Calculated properties

According to r²SCAN+rVV10, CdHg4Cs6 (space group P6_3mc) has a K_0 of 8 GPa.
At the r²SCAN level, InY3S6 (space group Pnnm) shows a K_0 of 85 GPa.
At the r²SCAN level, YAs5O14 (space group Pnma) shows a K_0 of 46 GPa.
According to r²SCAN+rVV10, SrSn3Se4 (space group R-3m) has a K_0 of 53 GPa.
At the r²SCAN+rVV10 level, Ba3SiBr2 (space group Immm) shows a K_0 of 24 GPa.
According to r²SCAN, Os2TaTm (space group P4/mmm) has a K_0 of 211 GPa.
At the r²SCAN level, HfSe5 (space group Cmcm) shows a K_0 of 22 GPa.
At the r²SCAN level, AlFeEr (space group Amm2) shows a K_0 of 88 GPa.
According to r²SCAN+rVV10, rock-salt TiC has a K_0 of 267 GPa. As measured, TiC (Fm-3m) has a bulk modulus of 242 GPa (rock-salt).
According to r²SCAN, byströmite (MgSb2O6) has a K_0 of 187 GPa.
According to r²SCAN, SrLu2S4 (space group Pnma) has a K_0 of 70 GPa.
At the r²SCAN+rVV10 level, BeZn3Te4 (space group I-42m) shows a K_0 of 54 GPa.
According to r²SCAN, Rh2Sr3Sb2 (space group Pbcm) has a K_0 of 59 GPa.
At the r²SCAN+U level, Sn5Li4O12 (space group C2/c) shows a K_0 of 95 GPa.
At the r²SCAN+U level, Ni3P3O11 (space group P2_1/c) shows a K_0 of 66 GPa.
According to r²SCAN, KInTe2 (space group I4/mcm) has a K_0 of 19 GPa.